Simulation summary

Br1 Cl3 Cs1 Cu2 Rb1 in Cm was studied in DFT-HSE06, where its average nearest-neighbor distance at the 4-coordinate Cu site equals 2.419 Å. Within DFT-r2SCAN, Cu1 Ge1 P3 Si1 in Cm is found to have an average nearest-neighbor distance at the 4-coordinate Cu site of 2.257 Å.